Crystal  Symmetry  Case  Method  Result
InAlBi2  Pmmn  on the lattice of InAlSb2  LDA  theoretical band gap E_g 0.0 eV
lithium lanthanum aluminum oxide (Li2LaAlO4)  I-42m  -  GAM  cell volume per atom 12 Å3/atom
TaNb2Mo5 intermetallic  I4/mmm  lattice fixed to that of TaW2Mo5  r²SCAN+SOC  D(E) averaged from about 0.2 eV below to about 0.2 eV above E_F 0.471 states/eV per atom
titanium rhodium arsenide (TiRhAs)  F-43m  -  r²SCAN  hole effective mass (harmonic mean over directions) 0.545 m_0
Zn5STe4  I-4m2  -  HSE06  theoretical band gap E_g 2.1 eV
TaVSn2  I4mm  -  r²SCAN+rVV10+SOC  cell volume per atom 21 Å3/atom
BaPb3O4  I4mm  -  MACE-MPA-0 (machine-learned potential)  cell volume per atom 24 Å3/atom
MgTi2Sn  P4/mmm  -  HSE06  theoretical band gap E_g 0.0 eV